intermediate in the gas-phase formation of MoO2ClF and TiCl3F from MoO2F2 and TiCl4 via ligand exchange, singlet state, after bond formation but before bond cleavage; r²SCAN-D4//ωB97X-D3(BJ) (remark: not checked against measurements); ΔH(298 K) relative to separated reactants -17.2 kJ/mol
α-quartz SiO2 (#154), gallium–arsenic complex (GaSi–AsSi), charge +1, spin 1/2, about C1 symmetry, nucleus: Ga with 4 O at 1.75 to 1.94 Å, part of the defect, 1.94 Å from the atom with the most spin; HSE06 hybrid DFT (remark: HSE06, which gave the structure, may spread the hole too far; the isotropic part lacks core polarization); ⁶⁹Ga A-tensor eigenvalue of least magnitude -58.8 MHz; gallium-69 hyperfine parameter along the principal axis of second-strongest coupling -60.4 MHz; ⁶⁹Ga A-tensor eigenvalue of largest magnitude -63.1 MHz
the reactant complex of the gas-phase protolysis MoO2I2 + H2O2 → MoO2(OOH)I + HI, singlet; ωB97M-V//ωB97X-D3(BJ) (remark: not checked against measurements); ΔH(298 K) relative to separated reactants -34.6 kJ/mol
β-Si3N4(0001) with surface group densities of 6.0 nm⁻² for OH and 6.0 nm⁻² for NH, etch step (*N)2(*NH)SiF + HF(g) + NH3(g) → (*N)(*NH)SiF2 + *NH + NH3(g) (HF breaking the Si-N back bond (to *N), with NH3 as the proton's relay), 1.50 nm² supercell; transition-state theory on rev-vdW-DF2//r²SCAN+rVV10 (remark: r2SCAN+rVV10 missed its lab check on barriers; a proton is already shared or passed in the adsorbed state; the products lie above the transition state; the surface is metastable, as it has a lower form); common logarithm of the rate coefficient in s⁻¹ for crossing the barrier from the adsorbed state at 25 °C -5.3
HfZrO4 (#7), vacancy–lanthanum complex (VO–LaHf), polar orthorhombic phase, Hf and Zr in alternate (001) planes, charge +2, spin 1/2, on the O site with 2 Hf and 1 Zr at a mean 2.11 Å, about C1 symmetry, nucleus: Hf with 7 O at 2.01 to 2.24 Å, 2.2 Å from the atom with the most spin; HSE06 hybrid DFT (remark: the defect's images may have set the spin's place); Voronoi spin population of the atom -0.018 electrons; PAW-sphere s spin population of the atom -0.001 electrons; p-orbital spin population in the atom's PAW sphere -0.001 electrons; d-projected spin magnetization within the atom's PAW sphere -0.017 electrons
bixbyite In2O3 (Ia-3), Cd on In's site, charge +1, spin 1, on the In site with 6 O at a mean 2.19 Å, about C2 symmetry, nucleus: O with 1 Cd at 2.15 Å and 3 In at 2.18 to 2.21 Å, 2.84 Å from the atom with the most spin, mean of 2 alike; r²SCAN on HSE06 geometries (remark: a lower, rearranged state exists); ¹⁷O quadrupolar coupling constant C_Q -2.72 MHz; Voronoi spin population of the atom 0.139 electrons
Si(100)-(2×1):Br with one Br per dimer Si atom, one impact of a neutral 25 eV Xe atom, normal incidence, aimed 0.1 Å from the highest Si atom, on a line passing 0.77 Å from an Br 2.1 Å above the top and 0.10 Å from an Si at the top, slab at 0 K, depths below the host's highest atom, negative above it; r²SCAN molecular dynamics (remark: one trajectory, not a mean); potential energy gained by the system at time 1.3 fs -0.02 eV; potential energy gained by the system at time 11.6 fs 0.00 eV; potential energy gained by the system at time 22.3 fs 0.43 eV; potential energy gained by the system at time 33.3 fs 2.99 eV; potential energy gained by the system at time 45.8 fs 9.54 eV; potential energy gained by the system at time 48.8 fs 9.86 eV
amorphous Ni2Si, melt-quenched, begun with parallel moments, atoms at rest; r²SCAN + Kubo-Greenwood on PBEsol geometries (remark: the same calculation in PBEsol missed its lab check on glasses; this functional tends to overestimate metals' moments; a learned potential made the glass); residual resistivity of the spin channel parallel to the starting moments 250 uOhm cm; spin-down residual resistivity, down being antiparallel to the initial moments 250 uOhm cm
aluminum (100) surface, bare before adsorption, with 18.9 × 10¹⁴ N atoms/cm² adsorbed, surface unit cell of 1.27 nm²; r²SCAN+rVV10 (remark: a rebuilt layer, which a real surface needn't reach); initial-state mean Bader charge of the surface aluminum atoms that go on to bond 3 added N 0.00 e; Q_Bader (mean, after modification) of surface Al bonded to 3 added N 2.15 e; mean d(Al–Al) of intact back bonds, pre-modification, surface Al receiving 3 added N 2.848 Å; mean interatomic distance along intact Al–Al back bonds in the modified surface, for surface Al binding 3 added N 2.860 Å
Si3Ge:Mn (P-4m2, [Mn] = 7.5×10²⁰ cm⁻³, 6.25% of Ge sites), ordered alloy, neutral dopants in a periodic supercell, undoped r2SCAN lattice parameters, without SOC; HSE06 on r²SCAN geometries (remark: not checked against measurements; unreliable, as the coarse k-mesh may polarize the carriers falsely; its carriers are neither clearly free nor bound); CB edge exchange splitting (minority spin minus majority spin) -0.105 eV
defect complex V_O + 2 H near the heterointerface of an amorphous HfO2 film on amorphous InGaZnO4, 2.0 Å into the a-InGaZnO4 from interface 2; HISS (remark: one site in one model; a nearby site is lower; a lower state of another sort isn't counted; a lower structure may be missing; the passivant doesn't stay bonded at the defect; not checked against measurements); energy required to remove 2 H as free atoms, with the charge staying at +2 4.96 eV; E_bind(2 H) referenced to free atoms, positive for binding, at E_F = E_V of a-InGaZnO4 11.77 eV; −ΔE for the capture of 2 free H atoms, E_F at midgap of a-InGaZnO4 8.22 eV; passivation energy gain relative to 2 free H atoms (positive = bound), for the Fermi level at E_C in a-InGaZnO4 4.96 eV
loss of one H atom from adsorbed CH3CH2OH to the Ru(0001) surface, leaving CH3CH2O* and H*, at an oxygen precoverage of 9.8 atoms per nm², 1.02 nm² surface supercell; r²SCAN+rVV10//rev-vdW-DF2 (remark: not checked against measurements); reaction energy for separately adsorbed reactants and products 0.36 eV